DFT results

DFT-r2SCAN predicts that Ar bound to the Os vacancy in AlOs (space group No. 221) (Ar coordinated by 8 Al and 6 Os) (remark: rough, from a coarse k-mesh) has a relaxation volume of 11.7 Å³.

r²SCAN on r²SCAN+rVV10 geometries predicts that an unsupported (010) nanosheet comprising 6 cationic layers of orthorhombic Pca21-Hf₀.₅Zr₀.₅O₂ (pristine surfaces, applied biaxial strain -3%, c-axis polarization, Hf and Zr occupying alternate cation planes) (remark: not checked against measurements; it may have no barrier to the lower form; only metastable) has a surface energy (mean of both faces, relative to the equally strained crystal) of 1.92 J/m², an energy relative to the bulk monoclinic (P21/c) phase without strain of 647.3 meV per cation and a magnitude of the difference between its faces' vacuum levels of 0.02 eV.

rev-vdW-DF2//r²SCAN+rVV10 gives the reaction Ta-N-H* + TiCl4 → Ta-N-TiCl3* + HCl (next cycle's ligand exchange; following N-H* + TaCl5 → N-TaCl4* + HCl and then N-TaCl4* + NH3 → N-TaCl3(NH2)* + HCl and then N-TaCl3(NH2)* + NH3 → N-TaCl2(NH2)2* + HCl and then N-TaCl2(NH2)2* + NH3 → N-TaCl(NH2)3* + HCl and then N-TaCl(NH2)3* + NH3 → N-Ta(NH2)4* + HCl; the grafted Ta is bonded to one NH of the surface) on β-Si3N4(0001) with 6.0 NH2 and 6.0 NH per nm² (1.50 nm² cell) (remark: r2SCAN+rVV10 missed its lab check on barriers; a higher saddle may lie on the way; the saddle covers only a later part of the step; the saddle covers only part of the step) a reverse barrier (from the adsorbed products) of 0.03 eV.

RPBE//r²SCAN+rVV10 gives the reaction RuO4 → RuO3* + O* (dissociative adsorption) on unpassivated Rh(111) surface (periodic surface cell, 0.99 nm²) (remark: not checked against measurements; its electronic state is in doubt; r2SCAN+rVV10's magnetism here may be an artefact) an adsorption energy before reaction (negative if bound) of -1.64 eV, a reaction energy (from the separated reactants to the product) of -1.79 eV and a reaction energy (from the separated reactants to the product, at the best site found) of -2.20 eV.

r²SCAN on r²SCAN+rVV10 geometries predicts that one NO molecule in normal-density amorphous SiO₂ generated by bond switching (remark: not checked against measurements; the glass is a bond-switching model; the search can miss sites where the gas takes an electron or reacts) has a solution energy at the lowest site (from the free gas, negative if bound, median over 5 cells) of -0.12 eV.

transition-state theory on HSE06-D3(BJ)//r²SCAN+rVV10 gives the reaction O-H* + SiH2Cl2 → O-SiH2Cl* + HCl (first ligand exchange) on chlorinated α-Al2O3(0001), with 5.1 terminal Cl and 5.1 bridging OH per nm² (1.37 nm² cell) (remark: r2SCAN+rVV10 missed its lab check on barriers) a log10 of the rate constant of crossing the barrier in s⁻¹ (from the adsorbed state, 300 °C) of -6.5 and a log10 of the rate constant of crossing the barrier in s⁻¹ (from the adsorbed state, 400 °C) of -3.9.

LDA on r²SCAN+rVV10 geometries gives a shorted ferroelectric capacitor with P4mm PbZr₀.₅Ti₀.₅O₃(001) meeting the terminal Co plane of CoAl(001) at both interfaces (17 cation planes thick, ending in PbO, ordered alloy, CsCl-type CoAl strained to fit the film, abrupt single-domain model) (remark: not checked against measurements; sensitive to spin; a band edge may be pinned at the Fermi level) an out-of-plane electric field in the film (negative if it opposes the polarization) of -2.3 MV/cm.

r²SCAN+rVV10 predicts that an unsupported (100) thin film of fluorite-structured CeO₂ (Fm-3m) with 6 cation layers (O → 2 F substitution, 1 per 29 Å² on each side) (remark: not checked against measurements) has a surface energy (mean of both faces, relative to the crystal and free HF and H2O at 0 K) of 0.40 J/m², an energy relative to the bulk cubic (fluorite, Fm-3m) phase and free HF and H2O at 0 K of 121.1 meV per cation, an energy change from the bare film (per O replaced by 2 F, taking up HF and giving off H2O, negative if favorable) of -2.801 eV, a magnitude of the difference between its faces' vacuum levels of 0.01 eV and a change in ionisation energy from the bare film (from the bulk band edge, mean of both faces) of 0.42 eV.